[HSE06 ΔSCF on r2SCAN geometries] diamond cubic Si (Fd-3m, cubic), substitutional As dopant adjacent to a substitutional Se dopant, charge +1, atom: Si with 3 Si at 2.33 to 2.35 Å and 1 Se at 2.39 Å, 2.4 Å from the defect (remark: such values missed their lab check; one k-point can split like atoms by about 0.3 eV; the frozen core may make Si's shifts 10 to 20% too large): Si 2p core-level shift (CLS) referenced to the ideal bulk crystal = 1.09 eV
[PBEsol ΔSCF on HSE06 geometries] SiO2/Si(001) (model 2), Si atom (bonded to 1 O at 1.61 Å, 1 H at 1.67 Å and 2 Si at 2.36 to 2.46 Å; bonded to the added H; 0.1 Å into the Si from the interface) at interstitial H (charge +1; 0.2 Å into the Si from the interface) in a stack (remark: atoms' shifts narrowly missed their lab check; one small model of the interface; includes a wider rearrangement of the stack; atoms move off their sites; the frozen core made Si's shifts 12% too large in test molecules): XPS binding-energy shift of Si 2p from the same atom's defect-free value = 0.95 eV, initial-state contribution to the Si 2p core-level shift relative to the same atom without the defect = 0.95 eV, core-hole screening contribution to the Si 2p shift with respect to the same atom in the absence of the defect = 0.00 eV